DFT results

SrS3 (space group Aea2, no. 41), (100) surface, d_slab = 6.7 Å; DFT-LDA; ionization potential (IP) 4.9 eV
HfS2 (space group Fd-3m, no. 227), (001) surface, d_slab = 7.7 Å; r²SCAN+D3(BJ); ionization potential (IP) 6.0 eV